{"formula": "VMo4Si10", "sg": "I4/mmm, No. 139", "case": "-1.6% uniaxial strain parallel to [001]", "xc": "PET-OMAD-S (machine-learned potential)", "energy relative to the unstrained cell [meV/atom]": 4.593, "uniaxial stress, positive in tension [GPa]": -7.184}
{"formula": "ordered Ge2.5Si0.5N4", "sg": "Pm, No. 6", "case": "+0.75% uniaxial strain parallel to [010]", "xc": "PET-OMAD-S (machine-learned potential)", "energy relative to the unstrained cell [meV/atom]": 0.759, "uniaxial stress, positive in tension [GPa]": 2.729}
{"formula": "SiC", "sg": "I-4m2, No. 119", "case": "+2% biaxial strain in (001), no Poisson relaxation", "xc": "r2SCAN meta-GGA", "remark": "doubtful", "energy relative to the unstrained cell [meV/atom]": 8.779}
{"formula": "Nb2MoVO8", "sg": "Pm, No. 6", "case": "+1% uniaxial strain parallel to [100]", "xc": "MACE-MPA-0 (machine-learned potential)", "remark": "doubtful: it relaxed to a cell whose proportions differ from the given one's by over 8%", "energy relative to the unstrained cell [meV/atom]": 0.340, "uniaxial stress, positive in tension [GPa]": 0.886}
{"formula": "ordered Si1.5Ge0.5C", "sg": "Cc, No. 9", "case": "under biaxial strain of +1.2% in the (001) plane", "xc": "r2SCAN meta-GGA", "energy relative to the unstrained cell [meV/atom]": 4.796, "mean in-plane stress, positive in tension [GPa]": 4.793}
{"formula": "Mg6CuSn", "sg": "Amm2, No. 38", "case": "+3% biaxial strain in (001), no Poisson relaxation", "xc": "DFT (PBE)", "remark": "doubtful", "energy relative to the unstrained cell [meV/atom]": 11.01}
{"formula": "ordered W0.75Mo0.25Se2", "sg": "Imm2, No. 44", "case": "under biaxial strain of -0.5% in the (001) plane", "xc": "CHGNet 0.3.0+D3(BJ) (machine-learned potential)", "energy relative to the unstrained cell [meV/atom]": 0.280, "mean in-plane stress, positive in tension [GPa]": -0.487}
{"formula": "SrCaNi4As4", "sg": "C2/m, No. 12", "case": "+1% uniaxial strain parallel to [100]", "xc": "SevenNet-0 (machine-learned potential)", "energy relative to the unstrained cell [meV/atom]": 0.361, "uniaxial stress, positive in tension [GPa]": 0.652}
{"formula": "Li2TiWO6", "sg": "R3, No. 146", "case": "-1.5% uniaxial strain parallel to [0001]", "xc": "DFT (PBE)", "energy relative to the unstrained cell [meV/atom]": 1.544, "uniaxial stress, positive in tension [GPa]": -2.931}
{"formula": "Zr3HfO8", "sg": "P-4m2", "case": "+1.5% biaxial strain in the (001) plane", "xc": "DFT (PBEsol)", "energy relative to the unstrained cell [meV/atom]": 8.291, "mean in-plane stress, positive in tension [GPa]": 8.282}
{"formula": "Pb4Mg4S7Se", "sg": "Cm, No. 8", "case": "under biaxial strain of +0.5% in the (100) plane", "xc": "CHGNet 0.3.0 (machine-learned potential)", "remark": "doubtful: it relaxed to a cell whose proportions differ from the given one's by over 8%", "energy relative to the unstrained cell [meV/atom]": 0.058, "mean in-plane stress, positive in tension [GPa]": 0.072}
{"formula": "MgCd2Te3", "sg": "P3m1, No. 156", "case": "under biaxial strain of +2% in the (0001) plane", "xc": "DFT (PBEsol)", "energy relative to the unstrained cell [meV/atom]": 5.456, "mean in-plane stress, positive in tension [GPa]": 1.336}
{"formula": "wurtzite BN", "case": "ε = +2% along [0001], all other strain components zero", "xc": "PET-MAD-S 1.6+D3(BJ) (machine-learned potential)", "energy relative to the unstrained cell [meV/atom]": 7.331, "uniaxial stress, positive in tension [GPa]": 19.41}
{"formula": "Ni2Cu3", "sg": "R-3m, No. 166", "case": "ε = +3% along [0001], all other strain components zero", "xc": "EAM (force field)", "energy relative to the unstrained cell [meV/atom]": 8.929, "uniaxial stress, positive in tension [GPa]": 8.183}
{"formula": "ordered PbSe0.5Te0.5", "sg": "P4mm, No. 99", "case": "+1% uniaxial strain parallel to [001]", "xc": "DFT (PBEsol)", "energy relative to the unstrained cell [meV/atom]": 0.672, "uniaxial stress, positive in tension [GPa]": 0.710}
{"formula": "YSc2N3", "sg": "P-3m1, No. 164", "case": "under biaxial strain of -4.5% in the (0001) plane", "xc": "MACE-MPA-0 (machine-learned potential)", "energy relative to the unstrained cell [meV/atom]": 72.99, "mean in-plane stress, positive in tension [GPa]": -22.12}
{"formula": "ordered ZnS0.8Se0.2", "sg": "R3m, No. 160", "case": "ε = +2% along [0001], all other strain components zero", "xc": "PET-OMat-S (machine-learned potential)", "energy relative to the unstrained cell [meV/atom]": 3.207, "uniaxial stress, positive in tension [GPa]": 2.441}
{"formula": "α-GaPO4", "sg": "P3121, No. 152", "case": "under biaxial strain of -1.2% in the (0001) plane", "xc": "DFT (PBE)", "energy relative to the unstrained cell [meV/atom]": 1.254, "mean in-plane stress, positive in tension [GPa]": -0.872}
{"formula": "W2GeSi3", "sg": "Cm", "case": "-3.6% biaxial strain in the (001) plane", "xc": "MACE-MPA-0 (machine-learned potential)", "energy relative to the unstrained cell [meV/atom]": 64.42, "mean in-plane stress, positive in tension [GPa]": -21.02}
{"formula": "ordered In0.4Ga0.6Sb", "sg": "Imm2, No. 44", "case": "-3.6% uniaxial strain parallel to [100]", "xc": "DFT (PBEsol)", "energy relative to the unstrained cell [meV/atom]": 9.272, "uniaxial stress, positive in tension [GPa]": -2.611}
{"formula": "cubic SnTe", "case": "under biaxial strain of +1.5% in the (001) plane", "xc": "SevenNet-0 (machine-learned potential)", "energy relative to the unstrained cell [meV/atom]": 5.348, "mean in-plane stress, positive in tension [GPa]": 1.656}
{"formula": "ZrW5N6", "sg": "P-31m, No. 162", "case": "-1% uniaxial strain parallel to [1-100]", "xc": "PET-OMAD-S (machine-learned potential)", "energy relative to the unstrained cell [meV/atom]": 1.312, "uniaxial stress, positive in tension [GPa]": -4.238}
{"formula": "Hg3In2S6", "sg": "P3m1, No. 156", "case": "+1% uniaxial strain parallel to [11-20]", "xc": "vdW-DF2", "energy relative to the unstrained cell [meV/atom]": 0.237, "uniaxial stress, positive in tension [GPa]": 0.248}
{"formula": "Sc2TaNbO8", "sg": "P2, No. 3", "case": "+4.5% shear deformation between [010] and [100]", "xc": "r2SCAN meta-GGA", "energy relative to the unstrained cell [meV/atom]": 5.437, "shear stress [GPa]": 3.313}
{"formula": "Cs2AgSbI6", "sg": "P4/mmm, No. 123", "case": "-0.75% uniaxial strain parallel to [110]", "xc": "PBE+D3", "energy relative to the unstrained cell [meV/atom]": 0.184, "uniaxial stress, positive in tension [GPa]": -0.184}
{"formula": "ordered In0.6Al0.4As", "sg": "Cm, No. 8", "case": "under biaxial strain of +0.75% in the (001) plane", "xc": "DFT (PBEsol)", "energy relative to the unstrained cell [meV/atom]": 0.921, "mean in-plane stress, positive in tension [GPa]": 0.758}
{"formula": "MoNbRu2", "sg": "I4/mmm, No. 139", "case": "+5.4% shear deformation between [001] and [110]", "xc": "PET-MAD-S 1.6 (machine-learned potential)", "energy relative to the unstrained cell [meV/atom]": 5.712, "shear stress [GPa]": 2.332}
{"formula": "K5CuSb2", "sg": "R-3m", "case": "-2.4% biaxial strain in the (0001) plane", "xc": "DFT-LDA", "energy relative to the unstrained cell [meV/atom]": 6.546, "mean in-plane stress, positive in tension [GPa]": -1.413}
{"formula": "CuZr", "sg": "Cm, No. 8", "case": "under biaxial strain of -1.5% in the (010) plane", "xc": "PET-OMAD-S (machine-learned potential)", "energy relative to the unstrained cell [meV/atom]": 3.067, "mean in-plane stress, positive in tension [GPa]": -1.976}
{"formula": "ordered W0.5Mo0.5O3", "sg": "Amm2, No. 38", "case": "+3% uniaxial strain parallel to [010]", "xc": "r2SCAN meta-GGA", "energy relative to the unstrained cell [meV/atom]": 3.847, "uniaxial stress, positive in tension [GPa]": 3.022}
{"formula": "CuC5N3H4S", "sg": "P21", "case": "+1% biaxial strain in the (001) plane, other dimensions held", "xc": "PBE+D3(BJ)", "energy relative to the unstrained cell [meV/atom]": 0.137, "mean in-plane stress, positive in tension [GPa]": 0.516}
{"formula": "Hf2Si2SeS", "sg": "P4mm, No. 99", "case": "+1.5% uniaxial strain parallel to [001]", "xc": "SCAN", "energy relative to the unstrained cell [meV/atom]": 0.621, "uniaxial stress, positive in tension [GPa]": 0.804}